Simulation summary

We ran DD-RSH-CAM+SOC on ordered CdSn0.5Ge0.5P2 (space group I-4, no. 82) ((100)-plane biaxial strain: +2.4%) and found that its calculated band gap is 1.1 eV.
We ran HSE06+D3(BJ) on ordered PtSe1.2Te0.8 (space group P3m1, no. 156) (P = 1 GPa) and found that its calculated band gap is 0.0 eV.
When CdMgS3Zn (space group Cm, no. 8) is calculated with hybrid DFT (HSE06), the calculated band gap is 3.1 eV.
We ran DFT (PBEsol) on Br6LaRb3 (space group R-3, no. 148) (remark: doubtful: two programs disagree under PBEsol) and found that its calculated band gap is 4.2 eV.
When Bi2ScTi2Zr (space group I4mm, no. 107) is calculated with WC, the calculated band gap is 0.0 eV.
When Ag2Cd2I3Cl3 (space group Cm) is calculated with hybrid DFT (HSE06), the calculated band gap is 2.2 eV.
We ran MN15-L on Ti2TaMo3 (space group Cmm2) and found that its calculated band gap is 0.0 eV.
We ran DFT (PBEsol) on BaCu (space group R-3m) and found that its calculated band gap is 0.0 eV.
We ran HSE03 on barium monoferrite (BaFe2S4) (space group I4/m, no. 87) and found that its calculated band gap is 2.2 eV.
When Cs2O5P2S (space group Imm2, no. 44) is calculated with DFT (r2SCAN), the calculated band gap is 4.7 eV.
We ran M08-HX on Al3As2Sb (space group Imm2, no. 44) ((010)-plane biaxial strain: +4.5%) and found that its calculated band gap is 3.5 eV.
We ran WC on PbRh5 (space group P2/m, no. 10) and found that its calculated band gap is 0.0 eV.
When Pb2PdPt2 (space group R-3m, no. 166) is calculated with hybrid DFT (HSE06), the calculated band gap is 0.0 eV.
We ran hybrid DFT (HSE06) on titanium monotelluride (space group P-6m2, no. 187) and found that its calculated band gap is 0.0 eV.
We ran DD-PBE0 on bismuth selenochloride (space group R3m, no. 160) and found that its calculated band gap is 1.9 eV.
We ran hybrid DFT (HSE06) on Rb4IrO4 (space group C2/m) (on the lattice of Cs4IrO4) and found that its calculated band gap is 2.2 eV.
We ran HSE06+D3(BJ) on HfSSe (space group P3m1, no. 156) (P = 1.5 GPa) and found that its calculated band gap is 0.8 eV.
When ZnSeF (space group C2) (+2.4% biaxial strain in the (001) plane, other dimensions held) is calculated with hybrid DFT (HSE06), the calculated band gap is 2.8 eV.
We ran DD-PBE0 on RbScTe2 (space group P63/mmc) (+1.6% biaxial strain in the (0001) plane, other dimensions held) and found that its calculated band gap is 1.8 eV.
We ran DFT (LDA) on Ga2AlP2As (space group P-3m1) (at 6 GPa) and found that its calculated band gap is 0.0 eV.
We ran GW (G0W0@HSE06) on Li3P2SbSr3 (space group P-62m, no. 189) and found that its calculated band gap is 2.2 eV.
We ran PBEsol+D3(BJ) on cadmium metagermanate (space group R-3, no. 148) (constrained to the ZnGeO3 lattice) and found that its calculated band gap is 2.4 eV.
We ran WC on CGe2Si5 (space group P3m1, no. 156) (+0.75% [11-20]/[1-100] shear strain) and found that its calculated band gap is 0.0 eV.
When RaPbTeO6 (space group P312) is calculated with hybrid DFT (HSE06), the calculated band gap is 3.2 eV.